formula, system, functional, remark, proportion of the ionic dielectric response along b arising from the soft phonon, ratio of the soft-mode dielectric strength to the ionic permittivity along c
SrSnO3 perovskite, "(111) film at 0% biaxial strain, space group Pnma, pseudocubic axes a ≤ b ≤ c", GGA-PBEsol, the same calculation in r2SCAN+rVV10 missed its lab check; r2SCAN+rVV10 missed a lab check of how strain shifts anatase's soft mode, 0.22, 0.22